Computed values

Q: What does DFT-PBEsol give for wurtzite GaN with Zr on 6.25% of the cation sites and compensating vacancies on 2.08% of the cation sites (stress-free, one quasi-random Ga44Zr3N48 cell, single domain) (remark: the same calculation in r2SCAN+rVV10 missed its lab check)?
A: The piezoelectric charge coefficient (d33) is 3.7 pm/V, the piezoelectric charge coefficient (d31) is -1.7 pm/V, the piezoelectric charge coefficient (d15) is -3.7 pm/V and the d33,f piezo coefficient of a clamped thin film (c-axis direction) is 2.74 pm/V.

Task: estimate the RPBE//rev-vdW-DF2 result for the reaction COH* → OH* + C* on Al/Rh-terminated RhAl(110) (remark: not checked against measurements).
Answer: ΔE_r (each adsorbed species calculated separately) 0.71 eV

Q: What does DD-r2SCAN give for Pd_{Si} in diamond cubic silicon (Fd-3m) (net spin moment: 1 μB for charge +1, 0 μB for charge 0) (remark: the spin is unsure; the carrier changes its orbital on the way; from an extrapolated curve; such barriers missed their lab check, and real ones can be far lower)?
A: The hole capture barrier E_b (classical, CCD, initial charge state q = 0) is 0.09 eV.

Q: What does LDA on r2SCAN geometries give for slip by 1/6[11-2] on (111) in Ru (Fm-3m) (beside an intrinsic fault, as in twinning) (remark: not checked against measurements)?
A: The unstable stacking fault energy (also relaxed sideways, relative to the perfect crystal) is 255 mJ/m².